Computed values

Task: estimate the r²SCAN+rVV10 result for ordered Hg0.25Zn0.75Te (space group Pmn2_1).
Answer: ρ 6.36 g/cm^3, E_compound − E_competing phases 9 meV atom⁻¹ and cohesive energy 2.39 eV per atom

Q: What does r2SCAN give for the (0001) surface plane of hafnium vanadium germanide Hf3V2Ge3 (space group P6_3/mcm)?
A: The surface formation energy is 1.93 J/m2.

Task: estimate the r2SCAN result for the iridium nickel silicide Ir2NiSi (space group I4/mcm).
Answer: formation energy from the elements -0.44 eV per atom

Task: estimate the r²SCAN+rVV10 result for the thallium copper telluride TlCu2Te2 (space group I4/mmm).
Answer: magnetic moment per atom 0.00 μB/atom